Calculated properties

crystal, theory, result
O adsorbed on monolayer Rh on Ru(0001), "BEEF-vdW (VASP, free layers: 2, k points: 12, layers: 4)", O adsorption energy at 1/4 ML coverage -1.73 eV; adsorption energy of oxygen on increasing the coverage from 1/4 to 1/2 ML -1.10 eV; incremental adsorption energy of O from 1/2 to 1 ML coverage -0.37 eV
"B-on-Si substitution with 4 Ti and 4 Si neighbours in the film of the a-Ti0.50Si0.50-on-Si contact (site 2, sample 3)", HSE06+SOC, energy of segregation from the bulk -0.49 eV; ΔSBH for electrons 0.03 eV
"O-doped Ru (10-14) GB (model 2, interstitial site 2)", "LDA (VASP, on a learned potential's structure, grain ang: 18, relaxed ang: 13)", grain boundary segregation energy per defect -2.26 eV
"Si diffusion step via Si(3+)–O–Si(3+) in Si(110)–SiO2 interface model B (across 27, with Si–O–Si angle 138°)", "HSE06 (CP2K, on relaxed structures, arrangements: 3)", E_f (relative to the atom in c-Si) 3.59 eV